DFT results

crystal	space group	system	theory	remark	result
In2Al5P4As3	R3m	-	PET-MAD-S 1.6 (machine-learned potential)	-	V/N 23 Å3/atom
cubic calcium metasilicate perovskite	Pm-3m	under uniaxial strain of -4.5% in the [001] direction, other dimensions fixed	rMGGAC	-	effective mass of electrons 0.48 m₀
LiAgScAlSe4	Aem2	-	r²SCAN	-	formation enthalpy -1.1 eV atom⁻¹
MgYRh2Ge2	P-3m1	-	PBEsol	without LO-TO splitting	top zone-centre optical mode 336 cm^-1
CePtPO	P4/nmm	at a pressure of 4 GPa	PBEsol	-	V/N 15 Å3/atom
CuPbF6	P-3	-	LDA	-	magnetic moment 0.1 μB/atom
Hg2SiGe2	Cm	cell parameters taken from Sn2SiGe2	r²SCAN	-	calculated VBM–CBM gap 0.0 eV
Fe5Co2Pd	I-4m2	+1% biaxial strain in the (001) plane	PBEsol	-	εzz (z normal to the (001) plane) -1.494 %